Simulation summary

| Crystal | Space group | Method | Remark | Result |
|---|---|---|---|---|
| SeSn₃Te₅Zn₃ | Cm | r²SCAN+rVV10 | doubtful: the gap is so narrow that the bands may be inverted | hole mass (harmonic mean over directions) 0.211 m_e |
| La3YSc4Sb4 | I4mm | r²SCAN+SOC | - | volume 28.0 Å³ per atom |
| SnWS3Se | P3m1 | MS-PBEl | doubtful: it includes the strain energy of another functional's geometry | formation energy -0.21 eV per atom |
| Cd₂MgO₄Zn | Imma | r²SCAN+rVV10 | - | formation energy -1.76 eV per atom |